Relaxed structures from a DFT study of interstitial O at the threading screw (c-type) dislocation in GaN (P63mc)

They can include metastable forms and reference structures, such as a clean host or a free molecule. Learned potentials proposed many of the starting structures, and made any amorphous part.

The defect in the dipole's cell (Ga336N336O, charge -1), relaxed in r2SCAN:
673
Lattice="17.5781 -19.2567 2.5678 20.6375 19.2567 -2.5087 0 0 10.3674" pbc="T T T"
N 15.38 13.293 -1.414
N 16.969 10.529 -1.349
N 23.314 10.562 -1.298
N 24.892 13.332 -1.289
N 20.141 10.55 -1.246
N 18.543 13.312 -1.202
N 21.718 13.325 -1.164
N 20.105 16.087 -0.958
N 23.283 16.096 -0.994
Ga 13.752 8.691 -0.928
Ga 26.526 8.728 -0.872
Ga 15.347 11.446 -0.816
Ga 15.347 5.944 -0.663
Ga 24.934 5.981 -0.658
Ga 16.944 8.697 -0.69
Ga 23.334 8.726 -0.659
Ga 24.924 11.479 -0.726
Ga 20.139 8.715 -0.598
Ga 18.536 11.457 -0.628
Ga 21.731 11.47 -0.598
Ga 16.928 14.208 -0.594
Ga 18.546 5.96 -0.509
Ga 21.74 5.976 -0.505
Ga 20.122 14.214 -0.469
Ga 23.316 14.224 -0.511
N 4.241 3.239 -0.252
Ga 16.958 3.211 -0.327
Ga 20.151 3.223 -0.273
Ga 23.337 3.24 -0.332
Ga 18.504 16.961 -0.259
Ga 21.694 16.967 -0.231
O 30.664 1.18 -0.087
Ga 12.197 0.463 0.022
Ga 15.387 0.468 -0.006
Ga 18.573 0.471 0.007
Ga 21.747 0.482 0.018
Ga 24.896 0.512 -0.002
N 32.835 3.311 0.038
N 7.488 3.227 0.054
N 9.258 0.386 0.233
Ga 2.625 2.288 0.231
Ga 17.011 -2.281 0.326
Ga 23.388 -2.264 0.38
Ga 5.822 2.285 0.351
Ga 34.442 2.285 0.398
Ga 13.826 -2.279 0.485
N 9.05 5.945 0.495
N 31.23 6.008 0.515
Ga 26.567 -2.238 0.598
N 10.619 8.695 0.685
Ga 24.98 -5.021 0.774
N 8.944 -3.14 0.78
N 10.735 3.211 0.8
N 29.505 3.366 0.754
N 29.652 8.754 0.759
N 7.427 -5.92 0.926
Ga 12.243 -5.015 0.915
Ga 10.631 -2.239 0.941
Ga 9.047 2.382 0.865
Ga 31.267 2.671 0.913
Ga 7.391 5.027 0.867
Ga 32.905 5.111 0.882
N 12.223 5.938 0.964
N 28.022 6.03 0.957
N 13.794 8.688 1.028
Ga 26.565 -7.795 1.069
N 31.366 -3.171 1.106
Ga 8.984 7.772 1.142
N 26.47 8.758 1.083
N 15.393 11.43 1.136
Ga 10.649 -7.762 1.154
Ga 28.15 -5.014 1.165
N 24.892 11.508 1.229
N 5.806 -3.16 1.316
N 15.375 5.915 1.294
N 24.899 5.963 1.297
N 16.967 8.681 1.263
N 23.312 8.725 1.295
N 18.554 11.46 1.325
Ga 29.739 -7.8 1.428
Ga 9.06 -4.978 1.369
N 13.804 3.133 1.435
N 26.49 3.186 1.366
Ga 10.582 5.019 1.383
Ga 29.664 5.146 1.379
N 18.556 5.93 1.446
N 21.732 5.948 1.45
N 20.14 8.705 1.356
N 21.723 11.482 1.355
N 16.977 14.219 1.359
N 23.303 14.258 1.444
Ga 7.476 -7.764 1.51
N 34.507 -3.167 1.491
Ga 29.732 -2.192 1.511
Ga 12.164 7.779 1.527
N 20.135 14.238 1.484
N 16.977 3.163 1.63
N 23.336 3.185 1.625
Ga 28.097 7.848 1.573
Ga 13.757 10.527 1.631
Ga 31.323 -5.043 1.65
N 7.157 -0.369 1.663
N 28.257 0.381 1.718
N 20.159 3.178 1.683
Ga 26.515 10.585 1.729
N 18.546 16.996 1.694
N 21.707 17.005 1.723
Ga 5.872 -5.026 1.788
N 1.009 -0.406 1.849
N 4.154 -0.388 1.804
N 32.836 -0.347 1.825
Ga 26.524 5.067 1.843
Ga 15.349 7.776 1.831
Ga 15.371 13.245 1.817
Ga 7.392 -2.25 1.89
N 36.045 -0.403 1.908
N 15.416 0.394 1.95
Ga 28.137 2.33 1.871
Ga 13.753 5.023 1.863
Ga 24.928 7.818 1.863
Ga 16.953 10.519 1.881
Ga 23.331 10.564 1.931
Ga 24.923 13.327 1.94
N 12.25 0.285 1.978
N 18.593 0.418 1.963
N 21.78 0.425 1.975
N 24.979 0.419 1.961
Ga 18.547 7.786 1.994
Ga 21.739 7.805 2.006
Ga 20.14 10.544 1.984
Ga 18.542 13.282 2.026
Ga 32.885 -2.284 2.114
N 29.525 -0.287 2.084
Ga 12.231 2.217 2.052
Ga 16.953 5.038 2.095
Ga 23.339 5.061 2.096
Ga 21.73 13.304 2.065
Ga 4.241 -2.277 2.186
N 2.611 2.352 2.187
Ga 20.149 5.049 2.166
Ga 23.315 16.061 2.234
N 15.388 -16.022 2.315
N 18.602 -16.021 2.252
N 17.021 -2.334 2.281
N 20.213 -2.324 2.263
N 23.417 -2.322 2.339
Ga 8.801 0.344 2.309
Ga 15.384 2.287 2.316
Ga 24.946 2.319 2.296
N 5.798 2.38 2.3
Ga 20.122 16.043 2.269
N 13.839 -2.359 2.437
Ga 18.569 2.3 2.399
Ga 21.757 2.309 2.401
N 34.43 2.36 2.356
N 17.003 -13.283 2.509
N 20.21 -13.284 2.511
N 18.618 -5.067 2.486
N 21.815 -5.063 2.531
N 18.61 -10.544 2.609
N 17.016 -7.803 2.634
N 20.215 -7.805 2.616
N 15.422 -5.074 2.589
N 26.652 -2.341 2.579
Ga 2.591 0.463 2.587
Ga 5.71 0.474 2.583
Ga 31.311 0.58 2.635
N 23.422 -13.293 2.688
N 13.815 -13.246 2.667
N 15.414 -10.532 2.692
N 21.815 -10.547 2.682
N 23.414 -7.803 2.75
N 25.011 -5.054 2.73
Ga 17.009 -0.451 2.702
Ga 20.188 -0.444 2.705
Ga 23.378 -0.431 2.732
Ga 26.583 -0.425 2.74
Ga 34.457 0.454 2.672
Ga 37.64 0.455 2.662
Ga 17.007 -16.971 2.803
N 13.816 -7.803 2.804
Ga 13.847 -0.457 2.756
N 8.959 2.27 2.821
N 31.227 2.487 2.796
N 7.419 5.057 2.821
N 32.855 5.112 2.837
N 25.014 -10.558 2.91
N 12.205 -10.515 2.927
N 12.233 -5.083 2.867
N 10.678 -2.418 2.9
N 26.6 -7.811 3.024
Ga 18.62 -3.197 2.98
Ga 21.808 -3.189 3.013
Ga 4.196 3.211 2.974
Ga 15.421 -14.217 3.136
Ga 18.606 -14.219 3.062
Ga 21.79 -14.222 3.145
N 10.609 -7.758 3.111
N 28.201 -5.08 3.121
Ga 15.447 -3.204 3.071
Ga 10.716 -0.531 3.108
N 9.03 7.761 3.099
Ga 17.019 -11.464 3.243
Ga 20.202 -11.465 3.24
Ga 17.032 -5.953 3.208
Ga 20.211 -5.949 3.182
Ga 25.007 -3.168 3.178
Ga 15.436 -8.703 3.35
Ga 18.616 -8.708 3.259
Ga 21.797 -8.708 3.32
Ga 23.392 -5.944 3.304
N 9.008 -4.984 3.33
Ga 7.373 3.177 3.267
Ga 32.909 3.242 3.297
N 10.627 4.97 3.345
N 29.626 5.09 3.332
Ga 23.382 -11.472 3.398
Ga 13.84 -11.434 3.404
N 29.786 -7.811 3.385
Ga 13.855 -5.962 3.391
Ga 12.303 -3.232 3.369
Ga 24.973 -8.719 3.53
N 7.429 -7.742 3.467
N 29.932 -2.495 3.459
N 12.206 7.746 3.484
N 28.063 7.821 3.53
Ga 12.241 -8.684 3.584
Ga 26.555 -5.963 3.588
N 31.419 -5.104 3.598
N 13.794 10.517 3.586
Ga 10.653 -11.429 3.708
Ga 10.655 -5.921 3.735
N 5.839 -4.974 3.746
Ga 28.19 -3.248 3.675
Ga 8.978 5.919 3.72
Ga 31.293 5.976 3.744
N 26.484 10.578 3.684
N 7.424 -2.168 3.849
N 27.97 2.269 3.825
N 13.8 4.982 3.82
N 26.47 5.052 3.801
N 15.381 7.757 3.787
N 24.898 7.808 3.818
N 16.971 10.525 3.834
N 15.385 13.283 3.768
Ga 9.062 -8.674 3.917
Ga 28.15 -8.723 3.855
Ga 29.623 3.26 3.932
N 18.558 7.775 3.947
Ga 10.572 8.689 3.912
N 20.142 10.548 3.937
N 23.313 10.565 3.885
N 24.891 13.336 3.895
Ga 29.75 -5.979 4.008
Ga 9.077 -3.157 3.984
N 12.245 2.176 3.996
Ga 10.566 3.136 3.994
N 16.972 5.009 4.049
N 23.311 5.041 4.049
N 21.729 7.794 3.959
Ga 29.702 8.738 3.987
N 18.55 13.303 3.98
N 21.72 13.324 4.019
N 32.996 -2.27 4.053
N 4.248 -2.23 4.142
Ga 29.727 -0.712 4.123
N 20.146 5.026 4.119
Ga 7.475 -5.919 4.154
N 24.883 2.286 4.249
Ga 12.155 5.925 4.191
Ga 28.103 6.001 4.204
N 20.111 16.083 4.226
N 23.285 16.097 4.19
Ga 31.404 -3.321 4.35
N 15.388 2.246 4.27
Ga 13.752 8.689 4.256
Ga 26.517 8.744 4.316
N 18.565 2.265 4.353
N 21.735 2.276 4.355
Ga 15.348 11.439 4.367
Ga 5.89 -3.17 4.542
N 2.637 0.502 4.539
N 5.842 0.535 4.516
Ga 15.347 5.944 4.521
Ga 24.925 5.991 4.526
Ga 16.944 8.695 4.493
Ga 23.33 8.73 4.526
Ga 24.921 11.484 4.459
N 31.31 0.4 4.612
N 34.495 0.49 4.623
N 37.666 0.494 4.616
Ga 26.513 3.258 4.596
Ga 20.138 8.714 4.586
Ga 18.538 11.452 4.556
Ga 21.73 11.471 4.586
Ga 16.936 14.193 4.588
Ga 34.525 -3.236 4.715
N 13.779 -0.506 4.712
N 16.982 -0.488 4.657
N 20.163 -0.481 4.659
N 23.318 -0.479 4.685
N 26.399 -0.485 4.699
Ga 13.746 3.196 4.658
Ga 18.545 5.959 4.675
Ga 21.737 5.977 4.68
Ga 20.124 14.211 4.714
Ga 23.316 14.226 4.674
N 16.997 -16.913 4.76
N 18.603 -3.224 4.935
Ga 7.501 -0.402 4.902
Ga 28.006 0.514 4.915
N 4.243 3.239 4.931
Ga 16.958 3.211 4.857
Ga 20.149 3.224 4.911
Ga 23.331 3.244 4.852
Ga 18.51 16.953 4.925
N 18.601 -14.173 5.017
N 15.396 -3.227 5.027
N 21.807 -3.223 4.969
Ga 32.895 -0.514 5.028
Ga 4.251 -0.447 5.038
Ga 21.696 16.966 4.953
N 15.403 -14.172 5.092
N 21.797 -14.168 5.099
N 20.213 -5.963 5.136
N 25.015 -3.223 5.139
Ga 1.049 -0.46 5.077
Ga 36.078 -0.474 5.133
N 10.462 -0.403 5.089
N 17.006 -11.436 5.197
N 20.207 -11.438 5.193
N 18.611 -8.7 5.212
N 17.008 -5.961 5.162
Ga 12.197 0.463 5.206
Ga 15.387 0.468 5.178
Ga 18.572 0.471 5.191
Ga 21.743 0.483 5.202
Ga 24.885 0.513 5.18
N 7.489 3.227 5.237
N 32.842 3.237 5.232
N 15.408 -8.693 5.304
N 21.813 -8.706 5.274
N 13.798 -5.953 5.347
N 23.417 -5.968 5.261
N 12.167 -3.199 5.332
N 23.407 -11.454 5.352
N 13.809 -11.422 5.358
N 9.258 0.387 5.417
Ga 2.628 2.288 5.415
Ga 15.415 -16.053 5.538
Ga 18.596 -16.049 5.479
N 12.2 -8.685 5.54
N 25.01 -8.728 5.485
N 26.609 -5.979 5.546
Ga 17.011 -2.28 5.51
Ga 20.199 -2.277 5.49
Ga 5.823 2.285 5.535
N 28.223 -3.213 5.631
Ga 23.384 -2.265 5.563
Ga 34.472 2.26 5.584
Ga 17.013 -13.296 5.738
Ga 20.192 -13.295 5.74
N 10.609 -11.438 5.665
N 10.59 -5.923 5.694
Ga 18.614 -5.03 5.717
Ga 13.826 -2.278 5.669
N 9.049 5.943 5.679
N 31.238 5.974 5.699
Ga 18.609 -10.54 5.84
N 28.197 -8.738 5.813
Ga 20.206 -7.785 5.846
Ga 15.429 -5.031 5.82
Ga 21.799 -5.029 5.76
Ga 26.558 -2.243 5.784
Ga 31.282 2.258 5.836
Ga 13.843 -13.276 5.905
Ga 23.374 -13.306 5.914
Ga 15.43 -10.532 5.926
Ga 21.792 -10.544 5.911
N 9.019 -8.683 5.874
Ga 17.022 -7.783 5.866
N 29.604 3.213 5.87
N 10.619 8.69 5.868
N 29.66 8.738 5.943
Ga 13.836 -7.779 6.036
Ga 23.389 -7.79 5.978
N 29.792 -5.97 5.966
Ga 24.978 -5.024 5.956
N 8.944 -3.138 5.963
Ga 9.048 2.382 6.049
N 10.736 3.21 5.984
Ga 24.976 -10.563 6.137
N 7.426 -5.915 6.11
Ga 12.243 -5.013 6.099
Ga 10.632 -2.238 6.125
Ga 7.391 5.027 6.051
Ga 32.883 5.037 6.07
N 12.223 5.937 6.148
Ga 12.242 -10.525 6.158
N 28.078 5.966 6.158
N 13.795 8.685 6.211
Ga 10.65 -7.756 6.338
Ga 26.562 -7.801 6.251
Ga 28.138 -5.038 6.345
N 31.396 -3.197 6.275
Ga 8.983 7.77 6.325
N 26.489 8.735 6.271
N 15.395 11.423 6.32
N 16.969 8.678 6.448
N 24.899 11.5 6.414
N 5.807 -3.158 6.5
N 15.376 5.913 6.477
N 24.914 5.952 6.481
N 20.143 8.703 6.54
N 23.319 8.72 6.48
N 18.556 11.457 6.51
N 21.726 11.48 6.54
N 16.979 14.209 6.542
Ga 29.74 -7.805 6.612
Ga 9.06 -4.975 6.553
Ga 29.707 -2.292 6.628
N 13.804 3.132 6.619
N 26.52 3.165 6.555
Ga 10.582 5.018 6.567
Ga 29.725 5.014 6.554
N 18.558 5.928 6.63
N 21.738 5.945 6.634
N 23.305 14.255 6.628
Ga 7.475 -7.759 6.694
N 34.528 -3.191 6.671
Ga 12.164 7.777 6.711
N 20.135 14.237 6.668
Ga 31.329 -5.056 6.838
N 7.158 -0.368 6.848
N 16.978 3.162 6.814
N 23.344 3.181 6.809
Ga 28.119 7.808 6.757
Ga 13.758 10.522 6.815
N 28.231 0.347 6.885
N 20.161 3.177 6.867
Ga 26.523 10.571 6.912
N 18.535 16.996 6.88
N 21.704 17.004 6.907
Ga 5.872 -5.024 6.972
N 1.014 -0.407 7.033
N 4.156 -0.388 6.988
N 32.896 -0.42 6.991
Ga 13.754 5.022 7.047
Ga 26.541 5.05 7.028
Ga 15.35 7.774 7.015
Ga 24.935 7.809 7.047
Ga 15.372 13.237 7.002
Ga 7.392 -2.249 7.074
N 36.058 -0.413 7.094
N 15.416 0.393 7.134
N 18.593 0.418 7.147
N 24.982 0.409 7.145
Ga 28.161 2.289 7.067
Ga 16.954 10.516 7.065
Ga 23.334 10.56 7.115
Ga 24.925 13.322 7.123
N 29.5 -0.36 7.181
N 12.25 0.284 7.162
N 21.78 0.424 7.159
Ga 12.232 2.216 7.236
Ga 18.549 7.785 7.178
Ga 21.743 7.802 7.19
Ga 20.143 10.542 7.168
Ga 18.544 13.278 7.212
Ga 21.73 13.303 7.249
Ga 32.907 -2.327 7.287
Ga 16.954 5.037 7.279
Ga 20.152 5.048 7.35
Ga 23.346 5.057 7.28
N 18.607 -16.021 7.435
Ga 4.242 -2.276 7.37
N 20.211 -2.325 7.446
N 2.613 2.352 7.371
Ga 23.314 16.06 7.417
N 15.4 -16.023 7.496
N 17.02 -2.335 7.465
N 23.412 -2.325 7.522
Ga 8.803 0.345 7.493
Ga 15.385 2.287 7.5
Ga 24.954 2.311 7.48
N 34.448 2.336 7.543
N 5.798 2.381 7.484
Ga 20.118 16.044 7.453
N 13.838 -2.36 7.621
Ga 18.57 2.299 7.583
Ga 21.761 2.308 7.586
N 17.002 -13.284 7.693
N 20.209 -13.284 7.694
N 18.615 -5.068 7.67
N 21.811 -5.064 7.714
Ga 31.319 0.436 7.701
N 18.608 -10.546 7.793
N 17.013 -7.807 7.819
N 20.213 -7.806 7.8
N 15.421 -5.076 7.773
N 26.64 -2.352 7.765
Ga 2.593 0.463 7.771
Ga 5.711 0.475 7.767
Ga 37.645 0.453 7.844
N 31.265 2.322 7.827
N 13.799 -13.276 7.859
N 23.421 -13.295 7.871
N 15.407 -10.542 7.878
N 21.813 -10.549 7.865
N 23.411 -7.807 7.933
N 25.005 -5.061 7.912
Ga 13.847 -0.458 7.94
Ga 17.009 -0.451 7.886
Ga 20.188 -0.444 7.889
Ga 23.377 -0.434 7.917
Ga 26.577 -0.436 7.946
Ga 34.463 0.433 7.852
Ga 17.015 -16.973 7.986
N 13.814 -7.808 7.989
N 8.959 2.27 8.005
N 7.419 5.058 8.005
N 32.849 5.068 8.02
N 25.011 -10.564 8.093
N 12.202 -10.527 8.113
N 12.232 -5.085 8.051
N 10.678 -2.42 8.084
Ga 18.606 -14.22 8.246
N 26.593 -7.827 8.206
Ga 18.619 -3.198 8.164
Ga 21.804 -3.19 8.197
Ga 4.197 3.212 8.158
Ga 15.42 -14.223 8.322
Ga 21.79 -14.223 8.329
N 10.61 -7.763 8.295
N 28.177 -5.127 8.301
Ga 15.446 -3.206 8.255
Ga 10.716 -0.532 8.292
N 9.03 7.762 8.283
Ga 17.017 -11.466 8.428
Ga 20.2 -11.466 8.424
Ga 18.614 -8.71 8.443
Ga 17.029 -5.955 8.392
Ga 20.209 -5.951 8.366
Ga 24.994 -3.176 8.363
Ga 32.858 3.177 8.425
Ga 15.432 -8.71 8.534
Ga 21.795 -8.71 8.504
Ga 23.386 -5.948 8.488
N 9.008 -4.986 8.514
N 29.885 -2.644 8.545
Ga 7.373 3.177 8.451
N 10.627 4.97 8.529
N 29.656 4.97 8.515
Ga 13.832 -11.456 8.588
Ga 23.38 -11.475 8.582
N 29.785 -7.821 8.568
Ga 13.854 -5.966 8.575
Ga 12.302 -3.234 8.553
Ga 24.966 -8.728 8.714
N 7.433 -7.749 8.651
N 12.206 7.747 8.668
N 28.076 7.787 8.711
Ga 12.24 -8.695 8.768
Ga 26.537 -5.986 8.778
N 31.42 -5.122 8.787
N 13.793 10.52 8.771
Ga 10.653 -11.459 8.893
Ga 10.654 -5.925 8.919
N 5.841 -4.976 8.93
Ga 28.143 -3.309 8.86
Ga 8.979 5.92 8.904
Ga 31.285 5.938 8.919
N 26.489 10.566 8.867
Ga 28.147 -8.729 9.039
N 7.423 -2.169 9.033
N 27.988 2.215 9.03
N 13.8 4.983 9.004
N 26.476 5.028 8.981
N 15.381 7.759 8.971
N 24.902 7.799 9.001
Ga 9.064 -8.687 9.101
N 18.558 7.776 9.131
N 21.731 7.793 9.143
Ga 10.573 8.691 9.096
Ga 29.746 -5.992 9.191
Ga 9.076 -3.159 9.168
N 32.981 -2.304 9.239
Ga 29.599 -0.9 9.154
N 12.245 2.176 9.18
Ga 10.566 3.136 9.178
Ga 29.688 3.101 9.165
N 16.973 5.01 9.233
N 23.315 5.038 9.233
Ga 29.703 8.724 9.169
Ga 7.475 -5.924 9.337
N 4.247 -2.23 9.326
N 20.147 5.026 9.303
N 24.887 2.279 9.429
Ga 12.155 5.926 9.375
Ga 28.124 5.952 9.369
Ga 31.375 -3.335 9.537
N 15.389 2.246 9.454
N 18.566 2.265 9.536
N 21.738 2.275 9.539
N 31.258 0.05 9.613
Ga 5.89 -3.172 9.725
N 2.633 0.502 9.724
N 5.84 0.535 9.7
N 16.982 -0.489 9.841
N 20.166 -0.481 9.843
N 34.464 0.493 9.813
N 37.656 0.495 9.799
Ga 13.746 3.196 9.841
Ga 26.528 3.236 9.777
N 17.002 -16.915 9.944
Ga 34.519 -3.251 9.9
N 13.779 -0.507 9.896
N 23.325 -0.479 9.869
N 26.421 -0.477 9.904
N 18.604 -3.224 10.119
Ga 7.5 -0.403 10.086
Ga 28.079 0.482 10.124
N 18.601 -14.173 10.2
N 15.396 -3.228 10.211
N 21.809 -3.222 10.154
Ga 32.921 -0.562 10.24
Ga 4.248 -0.447 10.221
N 15.404 -14.18 10.276
N 21.797 -14.167 10.283
N 17.008 -5.962 10.345
N 20.214 -5.963 10.32
N 25.019 -3.223 10.324
Ga 1.043 -0.459 10.261
Ga 36.068 -0.469 10.317
N 10.461 -0.404 10.273
N 17.005 -11.439 10.381
N 20.207 -11.438 10.377
N 18.61 -8.701 10.396
N 23.419 -5.967 10.445
N 23.407 -11.453 10.536
N 13.804 -11.437 10.541
N 15.406 -8.698 10.488
N 21.814 -8.706 10.458
N 13.797 -5.956 10.531
N 12.167 -3.2 10.516
Ga 15.414 -16.061 10.724
Ga 18.597 -16.049 10.663
N 12.199 -8.695 10.724
N 25.012 -8.725 10.671
N 26.614 -5.971 10.736
Ga 20.2 -2.277 10.674
N 10.608 -11.465 10.849
N 28.245 -3.187 10.825
Ga 17.011 -13.299 10.922
Ga 20.192 -13.295 10.924
N 10.59 -5.928 10.878
Ga 18.614 -5.031 10.9
Ga 21.8 -5.028 10.944
Ga 18.608 -10.541 11.023
N 28.197 -8.737 10.997
Ga 17.021 -7.785 11.049
Ga 20.206 -7.786 11.03
Ga 15.428 -5.032 11.003
Ga 13.832 -13.297 11.078
Ga 23.375 -13.305 11.098
Ga 15.425 -10.539 11.106
Ga 21.792 -10.544 11.095
N 9.02 -8.694 11.057
N 29.791 -5.966 11.148
Ga 13.833 -7.783 11.219
Ga 23.39 -7.789 11.163
Ga 24.977 -10.561 11.322
Ga 12.237 -10.538 11.338
